The (101) surface of Co2ZnAl3 (P4/mmm) (10.9 Å film) was studied in r2SCAN+rVV10, where its work function equals 4.22 eV. Within r2SCAN, the (100) surface of ScTiP (P4/nmm) (13.0 Å film) is found to have a near-Fermi-level density of states (DOS, window half-width ≈ 0.2 eV) of 0.995 states/eV per atom.